First-principles data

According to PET-OMat-S (machine-learned potential), the (110) surface of HfTa3WC5 [I4mm] (6.7 Å film) has a surface energy σ of 1.10 J m⁻².
At the DFT-r2SCAN level, a phosphorus dopant on an oxygen site (P_O) (site 6 of 7) in monoclinic O7 Pb1 Zr3 [P2_1/m] (1 out of 28) shows a lattice constant a of 7.114 Å, a unit-cell parameter b of 4.106 Å, a lattice parameter c of 11.54 Å, a mean distance between the dopant and its 4 nearest neighbours of 2.560 Å and a volume change per atom of 2.679 %.
According to DFT-r2SCAN, a neutral molybdenum antisite on the tungsten site (Mo_W) (site 2 of 2) in orthorhombic Al12 Mo1 Ti1 W2 [Pmm2] (32 atoms per supercell) has an average outward movement of the atoms coordinating the defect site of 0.014 Å and a max. displacement of host atoms of 0.090 Å.
According to N12, the (110) facet of monoclinic Ir3 Se2 Te4 [C2/m] (7.7 Å thick film) (remark: doubtful: it includes the strain energy of another functional's geometry) has a surface energy σ of 1.01 J m⁻².
According to DFT-r2SCAN, monoclinic Ba3 Pt7 Sn2 [C2/m] has a lattice constant a of 10.15 Å, a unit-cell parameter b of 5.858 Å and a lattice parameter c of 9.440 Å.
At the rVV10 level, a freestanding sheet of orthorhombic Bi1 Sb1 Te3 [Pmn2_1] (2 monolayers) shows an electron affinity of 4.37 eV.
According to DFT-r2SCAN, BaPb3 [R-3m] has a lattice constant a of 7.391 Å, a lattice parameter c of 26.11 Å, a mass per unit volume of 9.183 g/cc, a mean distance to the closest neighbouring atom of 3.380 Å and a shortest nearest-neighbor distance of 3.164 Å. In the lab, it shows a = 7.287, c = 25.77 Å (hR9) and a density of 9.62 g/cm³ (Mg3In type, single crystal, X-ray density, single-crystal X-ray diffraction).
At the MS-PBEl level, the (0001) facet of trigonal Pd2 Pt7 [P-31m] (6.8 Å thick film) shows an average DOS within approximately ±0.2 eV of the Fermi level of 2.314 states/eV per atom.
At the DFT-PBEsol level, a neutral rhodium vacancy defect (Vac_Rh) in tetragonal In1 Mg2 Rh4 Ti1 [P4/mmm] (relative to the pure elements, supercell of 32 atoms) shows an E_f of 1.82 eV.
At the DFT (LDA) level, the (010) facet of monoclinic Cd1 O3 Sn1 Zn1 [P2_1/m] (8.8 Å thick film) shows an ionisation energy of 5.24 eV.
According to DFT-PBEsol, tetragonal Cr1 Ti2 Zn1 [P4/mmm] has an average DOS within approximately ±0.4 eV of the Fermi level of 1.025 states/eV per atom.
At the DFT-r2SCAN level, the (100) facet of orthorhombic Sc2 Se2 Te1 [Immm] (3.9 Å thick film) shows an electron affinity of 4.21 eV.
According to DFT-HSE06, As substituting for S in Cu2InBS4 [I-4] (1 in 20) has a calculated largest eigenvalue gap in the neighborhood of the Fermi level of 1.317 eV, a calculated electronic gap between occupied and empty levels of 0.680 eV, a total magnetization of the cell of 1 μ_B and a largest atomic spin magnetic moment of 0.174 μ_B.
At the HSEsol level, a freestanding sheet of rhombohedral Na2ZrCl6 (sodium zirconium chloride) [R-3] (4 monolayers) shows a calculated band gap of 4.93 eV.
At the DFT (LDA) level, a mercury dopant on a gallium site (Hg_Ga) in tetragonal Ga1 Ge1 Mn1 [P4/nmm] (1 out of 8) shows an average DOS within approximately ±0.4 eV of the Fermi level of 0.708 states/eV per atom, a spin polarization near the Fermi level of -17.37 %, a total magnetization of the cell of 17.3 μ_B and a largest atomic spin magnetic moment of 2.322 μ_B.
At the BEEF-vdW level, monoclinic Ag8 In3 [C2/m] (remark: doubtful: it includes the strain energy of another functional's geometry) shows a ΔEf of 0.00 eV/atom.